Q: What does revTPSS give for CsSnI2Cl (P4/mmm, tetragonal)?
A: The electron effective mass is 0.09 m_0.